Computed values

isolated slab with 4 metal-atom layers built from bulk ferroelectric Pca21 ZrO2 in the (100) orientation, c as the polar axis, 2 O removed from each side per 26 Å² cell, 2 F added for every O removed by r2SCAN+rVV10 (remark: not checked against measurements) -> effective coordination number (ECN) in cation layer 1 from the surface, top and bottom averaged 6.5, effective coordination number (ECN) in cation layer 2 from the surface, top and bottom averaged 6.8
unsupported (112) nanosheet comprising 12 cationic layers of t-HfO2 (P42/nmc), indexing cell: 3.6 × 3.6 × 5.2 Å, adsorbates: none, symmetry: constrained by r2SCAN+rVV10 (remark: not checked against measurements; keeps its phase only while its symmetry is held) -> effective coordination number (ECN) in cation layer 1 from the surface, top and bottom averaged 5.2, effective coordination number (ECN) in cation layer 2 from the surface, top and bottom averaged 6.4, effective coordination number (ECN) in cation layer 3 from the surface, top and bottom averaged 6.5, effective coordination number (ECN) in cation layer 4 from the surface, top and bottom averaged 7.1, effective coordination number (ECN) in cation layer 5 from the surface, top and bottom averaged 6.9, effective coordination number (ECN) in cation layer 6 from the surface, top and bottom averaged 6.6
a free-standing (011) film of 8 cation layers cut from monoclinic (P21/c) Hf0.5Zr0.5O2, Hf and Zr in alternate planes, with 4 H2O taken up on each face per 38 Å² cell by r2SCAN+rVV10 (remark: not checked against measurements; some molecules are loosely bound and turn easily; sensitive to the arrangement of H) -> effective coordination number (ECN) in cation layer 1, counting from the face with higher E_vac 6.6, effective coordination number (ECN) in cation layer 2, counting from the face with higher E_vac 6.7, effective coordination number (ECN) in cation layer 3, counting from the face with higher E_vac 6.7, effective coordination number (ECN) in cation layer 4, counting from the face with higher E_vac 6.7, effective coordination number (ECN) in cation layer 5, counting from the face with higher E_vac 6.7, effective coordination number (ECN) in cation layer 6, counting from the face with higher E_vac 6.7